Crystal & Space group & System & Method & Remark & Seebeck coefficient (1e+18 cm⁻³ doping, 600 K) [μV/K] & Seebeck coefficient (1e+19 cm⁻³ doping, 600 K) [μV/K] & Seebeck coefficient (1e+20 cm⁻³ doping, 600 K) [μV/K] & Seebeck coefficient (1e+21 cm⁻³ doping, 600 K) [μV/K] \\
\hline
triclinic Sr(AsF$_{6}$)F & No. 2 & electron carriers & HSE06 + SOC & - & -573 & -376 & -188 & -55 \\
Ba3Si2As4 & C2/c & electrons & r2SCAN + SOC & The undoped crystal's own electrons and holes change the coefficient by 10 μV/K or more up to 10¹⁸ per cm³ at 900 K, and the second set's often at heavier doping and lower temperature too. Those values hang on the gap, and on giving electrons and holes the same relaxation time. r2SCAN usually makes a gap too narrow. HSE06 gives these bands a gap of 1.32 eV & -538 & -343 & -175 & -61 \\